Simulation summary

Ru(CH3)(ads) on Ru(0001) by rev-vdW-DF2 -> shortest Ru(adsorbate)–Ru(surface) bond length 2.39 Å, Ru–C bond length in the adsorbate 2.05 Å, C–H bond length in the adsorbate 1.10 Å